| Formula | Symmetry | Case | Functional | Remark | Result |
|---|---|---|---|---|---|
| SnGe5Pb2 | Pmm2 | -2.25% uniaxial strain along [001], other dimensions held | PBEsol | - | density of states N(E) averaged over approximately EF ± 0.2 eV 0.134 states/eV per atom; strain energy per atom 3.640 meV per atom; uniaxial stress σ (positive in tension) -1.641 GPa |
| Ni2Ag2In5Bi | P3m1 | at 2 GPa | LDA | doubtful | density of states N(E) averaged over approximately EF ± 0.2 eV 0.474 states/eV per atom |
| tetragonal Au3Mn2 | I4/mmm, No. 139 | biaxial ε∥ = +1%, (001) plane | TM | - | density of states N(E) averaged over approximately EF ± 0.2 eV 0.389 states/eV per atom; spin polarization P close to the Fermi level -20.15 %; highest spin magnetic moment among all atomic sites 3.893 Bohr magnetons |
| trigonal Sc3As2Se | P-3m1, No. 164 | at the lattice parameters of Sc3As2S | HSE06 | - | density of states N(E) averaged over approximately EF ± 0.2 eV 0.219 states/eV per atom |
| cubic GaSe (gallium selenide) | Fm-3m, No. 225 | - | r²SCAN | - | density of states N(E) averaged over approximately EF ± 0.2 eV 0.415 states/eV per atom; Fermi-surface average of vF 9.589 10⁵ m/s |
| rhombohedral TcKBr6 | R-3, No. 148 | - | SCAN | doubtful: a missing or small moment may come from starting with too little spin, or none | density of states N(E) averaged over approximately EF ± 0.2 eV 1.353 states/eV per atom |
| tetragonal TaPb2O4 | I4/mmm, No. 139 | at the lattice parameters of Ba2TaO4 | PBEsol | - | density of states N(E) averaged over approximately EF ± 0.2 eV 0.393 states/eV per atom |
| Hf2VS4Te2 | Cm | - | rev-vdW-DF2 | - | density of states N(E) averaged over approximately EF ± 0.2 eV 0.456 states/eV per atom; spin polarization P close to the Fermi level 75.25 %; highest spin magnetic moment among all atomic sites 1.205 Bohr magnetons |